{"compound": "thermal ALD of Rh on Rh(211) from Rh(hfac)(CO)2, then NH3", "system": "doses: 10 Pa for 2 s then 100 Pa for 10 s, with 5 s purges, hfac: hexafluoroacetylacetonate", "method": "a mean-field microkinetic model on optB88-vdW//rev-vdW-DF2 (worse than guessing on published processes)", "remark": "this model missed its lab check; every site acts as a step edge in the model; the precursor already loosens a ligand as it lands; the model has no sink for the precursor's carbon, so any that stays limits growth", "T_min of the ALD window (scan range 50–400 °C) [°C]": 350}
{"compound": "tetragonal SrTiO3", "system": "Re atom occupying a Ti lattice site (Re_Ti), spin magnetic moments of 0 and 1 μB in charge states +3 and +2, respectively", "method": "DFT (r2SCAN)", "remark": "the carrier changes its orbital on the way; depends on the cell's size; may include a distortion of the host itself; from an extrapolated curve; such barriers missed their lab check, and real ones can be far lower", "classical e⁻ capture barrier (CCD curve crossing, q_initial = +3) [eV]": 0.00}
{"compound": "Nb4N3", "space_group": "I4/mmm, tetragonal", "system": "Os diffusion via vacancies, substitutional on the Nb site, paired with V_Nb", "method": "RPBE on r2SCAN geometries", "remark": "not checked against measurements", "binding energy of the solute–vacancy pair (positive values mean binding) [eV]": 0.22}
{"compound": "initially bare Cu(111) after adding 9.1 Cl per nm²", "system": "one impact of a neutral 15 eV Ar atom, 0° incidence, aimed 0.1 Å from the midpoint of the widest opening between the uppermost atoms, line of flight 0.09 Å from a Cu atom lying 0.5 Å beneath the top and 1.39 Å from another Cu atom lying 2.5 Å beneath the top, T_slab = 0 K, depths below the topmost host atom (negative above)", "method": "r2SCAN molecular dynamics", "remark": "one trajectory, not a mean", "projectile depth in the 79.6 fs snapshot [Å]": -2.06, "projectile depth in the 98.3 fs snapshot [Å]": -2.71, "projectile depth in the 116.6 fs snapshot [Å]": -3.36, "projectile depth in the 134.8 fs snapshot [Å]": -4.01}
{"compound": "Ge", "system": "In–vacancy complex (In_Ge–v_Ge), at the measured lattice, charge 0, spin 1/2, about C2h symmetry, nucleus: Ge with 4 Ge at 2.45 to 2.49 Å, 2.49 Å from the atom with the most spin, mean of 2 alike", "method": "r2SCAN on HSE06 geometries", "remark": "probably depends on the cell's size; sensitive to the k-mesh", "local spin population from Voronoi analysis [electrons]": 0.010}
{"compound": "Si3H8* dissociation into SiH3SiH2SiH2* and H* on the Si-terminated (112) surface of tetragonal WSi2 with 6.4 preadsorbed Br atoms per nm²", "system": "1.24 nm² surface supercell", "method": "harmonic transition-state theory on optB88-vdW//rev-vdW-DF2", "remark": "the same calculation in rev-vdW-DF2 missed its lab check on clean surfaces' barriers; the layer has a lower arrangement that the search missed; the surface itself rearranges; the layer rearranges into a higher form than its reference, and a lower one may exist; the saddle is mainly another motion than the bond's breaking", "log10 of the reactive uptake coefficient at 300 °C, excluding site blocking by the layer": -12.2}
{"compound": "clean In2O3(111) (bixbyite, space group Ia-3)", "system": "Cl atom (in Cl3Zr; bonded to Zr) of reacted ZrCl4 (split into Cl3Zr (on In and O) and Cl (on In)), surface coverage 0.56 nm⁻²", "method": "r2SCAN ΔSCF on r2SCAN+rVV10 geometries", "remark": "not checked against measurements; other products may be lower", "chemical shift ΔE_b of the chlorine 2p3/2 binding energy relative to chlorine bonded to zirconium in ZrCl4 vapour [eV]": -2.36, "Cl 2p3/2 CLS in the initial-state approximation, relative to Cl bonded to Zr in isolated ZrCl4 molecules [eV]": -1.22, "core-hole screening part of the Cl 2p3/2 CLS relative to Cl bonded to Zr in an isolated ZrCl4 molecule [eV]": -1.14}
{"compound": "bare Au(111)", "system": "surface Au atom (bonded to 9 Au, and to Cl of the adsorbate; level with the adsorbate-free surface's top heavy atom; one of 3 alike) beside the adsorbed product of the step MoO2Cl2 → MoO2Cl* + Cl*, coverage 0.86 per nm²", "method": "r2SCAN+rVV10", "remark": "the real surface's full reconstruction is left out; the product may have lower forms", "smallest bonded Au–Au distance [Å]": 2.79, "longest Au–Au bond length [Å]": 3.21, "gold–chlorine bond distance to the adsorbate [Å]": 2.62}
{"compound": "the aqueous cleavage of the Si-O bond of Si(CH3)(OH)2-OSiH3 (a cluster model of a low-k organosilicate) by F⁻", "system": "1 further explicit water, etchant at 1 mol/L, associative path", "method": "DLPNO-CCSD(T)/CBS//B3LYP-D4 plus ωB97M-V/SMD solvation", "remark": "this method missed its lab check; the change with temperature is unreliable; with so few waters the barrier may be far off", "log10 of the per-bond transition state theory rate in s⁻¹ at 80 °C in 1 M etchant": 7.4}
{"compound": "HfSi2", "space_group": "Cmcm, orthorhombic", "system": "C49, cell axes c < a < b, [100] tensile loading with transverse stresses relaxed to zero", "method": "RPBE", "true tensile stress at 1% strain [GPa]": 1.75, "true tensile stress at 2.5% strain [GPa]": 4.28, "true tensile stress at 5% strain [GPa]": 8.19, "true tensile stress at 7.5% strain [GPa]": 11.5, "true tensile stress at 10% strain [GPa]": 14.3}
{"compound": "the reaction Ti(CH3CH(CH3)O)2* + H* → Ti(CH3CH(CH3)O)* + CH3CH(CH3)OH* on Si/Ti-terminated C54-TiSi2(131) (axes a < b < c)", "method": "RPBE//rev-vdW-DF2", "remark": "this method puts whole depositions too far uphill", "reaction energy for separately adsorbed reactants and products [eV]": 1.44}
{"compound": "wurtzite GaN", "space_group": "P63mc", "system": "Ca on Ga's site next to Cd on Ga's site, net spin 0 μB at charge 0 and 1 μB at charge -1", "method": "hybrid DFT (HSE06)", "remark": "the spin is unsure; may be a broken-symmetry spin state; such values missed their lab check", "energy of the effective phonon mode at charge 0, 1D configuration coordinate for the 0/-1 transition [meV]": 28, "structural relaxation energy of the q = -1 state from the atomic positions of the q = 0 state [eV]": 0.61, "Huang–Rhys factor S for relaxation in charge state -1 from the geometry of charge state 0": 16, "energy of the effective phonon mode at charge -1, 1D configuration coordinate for the 0/-1 transition [meV]": 32, "PL FWHM (0 K, electron capture, initial charge 0) [eV]": 0.40}